Simulation summary

TiNi5Al2 [I4/mmm] | r2SCAN | mean Bader charge on titanium atoms: 1.46 e | mean Bader charge on nickel atoms: -1.04 e | mean Bader charge on aluminum atoms: 1.87 e
SrTa2V2O11 [Cm] | r2SCAN | mean Bader charge on strontium atoms: 1.70 e | mean Bader charge on tantalum atoms: 3.10 e | mean Bader charge on vanadium atoms: 2.28 e | mean Bader charge on oxygen atoms: -1.13 e
Mg4TiNb3N8 [R-3m] | r2SCAN | mean Bader charge on magnesium atoms: 1.73 e | mean Bader charge on titanium atoms: 1.96 e | mean Bader charge on niobium atoms: 2.18 e | mean Bader charge on nitrogen atoms: -1.92 e
SrCaAu4In2 [R-3m] | r2SCAN | mean Bader charge on strontium atoms: 1.45 e | mean Bader charge on calcium atoms: 1.45 e | mean Bader charge on gold atoms: -0.97 e | mean Bader charge on indium atoms: 0.49 e